DFT results

ordered Ba0.5Sr0.5BF5 (Imm2) / HSE06 / calculated bandgap energy 9.13 eV